Computed values

SeF4 (space group P21) (at 0.5 GPa) was studied in HSE06+D3(BJ) (remark: doubtful: it relaxed to a cell whose proportions differ from the given one's by over 8%), where its lowest optical phonon at the zone centre (negative if imaginary) equals 31.06 cm⁻¹. Within PBEsol, hexagonal RbCaCO3F (space group P-6m2) is found to have a lowest optical phonon at the zone centre (negative if imaginary) of 29.84 cm⁻¹, a mean electronic relative permittivity of 2.535, a long-wavelength refractive index (mean over directions) of 1.592 and a birefringence (extraordinary less ordinary index) of -0.126. tetragonal TaIr2In (space group I4/mmm) was studied in PBEsol, where its lowest optical phonon at the zone centre (negative if imaginary) equals 86.10 cm⁻¹, its resistivity from phonons at 300 K (in the basal plane) equals 66.11 μΩ cm, its resistivity from phonons at 300 K (along c) equals 12.11 μΩ cm, its electron-phonon coupling constant λ equals 0.220 and its electrons' mean free path at 300 K equals 12.10 nm. Within r2SCAN, orthorhombic PbGe3Si (space group Imm2) (-3% strain applied along the [010] axis) is found to have a lowest optical phonon at the zone centre (negative if imaginary) of 31.59 cm⁻¹.